First-principles data

With DFT-PBEsol, we obtain for Pca2₁ Hf0.5Zr0.5O2 with 12.5% Lu on cation sites, compensated by vacancies on 3.12% of O sites (fully relaxed, one Hf14Zr14Lu4O62 SQS, uniform switching through the tetragonal P4_2/nmc structure) (remark: the same calculation in r2SCAN+rVV10 missed its lab check; real films switch at far lower fields) an E_c (intrinsic, max. path slope, forward) of 6.1 MV/cm and an intrinsic coercive field from max. dE/dP along the path, backward switching of 4.6 MV/cm. With r2SCAN+rVV10, we obtain for polar orthorhombic (Pca21) Hf0.5Zr0.5O2 with Ti on 12.5% of the cation sites (fully relaxed, one Hf14Zr14Ti4O64 SQS, uniform shift-across (SA) switching path through Pbcm, O passing through the cation planes) (remark: this method missed its lab check; real films switch at far lower fields) an E_c (intrinsic, max. path slope, forward) of 13.4 MV/cm and an intrinsic coercive field from max. dE/dP along the path, backward switching of 13.4 MV/cm. Calculations on HfO2 (polar orthorhombic, No. 29) doped with Al and Nb on 12.5% and 12.5% of the cation sites respectively (fully relaxed at zero stress, one Hf24Al4Nb4O64 special quasirandom structure, uniform switching path that exchanges the polar and spacer layers) with DFT-PBEsol (remark: the same calculation in r2SCAN+rVV10 missed its lab check; real films switch at far lower fields) yield an E_c (intrinsic, max. path slope, forward) of 9.3 MV/cm and an intrinsic coercive field from max. dE/dP along the path, backward switching of 7.1 MV/cm. With DFT-PBEsol, we obtain for magnesium- and molybdenum-codoped wurtzite AlN, with 12.5% and 4.17% of cation sites occupied, respectively (zero stress, one Al40Mg6Mo2N48 SQS supercell, coherent switching path through the planar layered-hexagonal structure) (remark: the same calculation in r2SCAN+rVV10 missed its lab check; real films switch at far lower fields) an E_c (intrinsic, max. path slope, forward) of 16.7 MV/cm and an intrinsic coercive field from max. dE/dP along the path, backward switching of 17.2 MV/cm. With DFT (LDA), we obtain for polar orthorhombic (Pca21) HfO2 with Ta on 12.5% of the cation sites and compensating vacancies on 3.12% of the cation sites (stress-free, one quasi-random Hf27Ta4O64 cell, uniform polarization reversal through the tetragonal structure) (remark: the same calculation in r2SCAN+rVV10 missed its lab check; the tetragonal structure is distorted; real films switch at far lower fields) an E_c (intrinsic, max. path slope, forward) of 16.8 MV/cm and an intrinsic coercive field from max. dE/dP along the path, backward switching of 16.1 MV/cm. Calculations on ZrO2 in the polar orthorhombic Pca2_1 phase (film orientation (111), biaxial strain -3%, switching mode uniform, path via Pbcm with O through the cation planes) with DFT-r2SCAN (remark: the same calculation in r2SCAN+rVV10 missed its lab check; real films switch at far lower fields) yield an E_c (intrinsic, max. path slope, forward) of 12.6 MV/cm and an intrinsic coercive field from max. dE/dP along the path, backward switching of 12.6 MV/cm. Calculations on Pca2₁ ZrO2 with 6.25% Sc on cation sites, compensated by vacancies on 1.56% of O sites (biaxially strained (-1%) (111) film, single Zr30Sc2O63 SQS, coherent polarization reversal by exchange of the polar and nonpolar spacer layers) with DFT (LDA) (remark: the same calculation in r2SCAN+rVV10 missed its lab check; real films switch at far lower fields) yield an E_c (intrinsic, max. path slope, forward) of 10.5 MV/cm and an intrinsic coercive field from max. dE/dP along the path, backward switching of 8.3 MV/cm. Calculations on Pca21-phase HfO2 doped with 3.12% Al and 3.12% Sc (cation-site basis) and containing 1.56% compensating O vacancies (O-site basis) (fully relaxed at zero stress, one Hf30AlScO63 special quasirandom structure, uniform switching path that exchanges the polar and spacer layers) with DFT-PBEsol (remark: the same calculation in r2SCAN+rVV10 missed its lab check; another path to the same state is lower; real films switch at far lower fields) yield an E_c (intrinsic, max. path slope, forward) of 15.8 MV/cm and an intrinsic coercive field from max. dE/dP along the path, backward switching of 12.9 MV/cm.